Calculated properties

With PBEsol + defect scattering theory, we obtain for Ge at the Si position in orthorhombic TiSi$_2$ [Cmcm] (4c Si position, closest atom Si at 2.38 Å) (remark: not checked against measurements) an orientationally averaged specific residual resistivity (dilute limit) of 0.516 μΩ cm per at.%.